Q: What does DFT (LDA) give for monoclinic Au1 Cu3 Pd1 (C2/c)?
A: The density of states within about 0.2 eV of the Fermi level is 0.301 states/eV per atom.

Task: estimate the DFT-PBEsol result for tetragonal Ni1 Si1 Sm1 (I41md).
Answer: density of states within about 0.2 eV of the Fermi level 3.688 states/eV per atom, spin polarisation near the Fermi level 82.15 % and largest spin moment on one atom 5.442 μB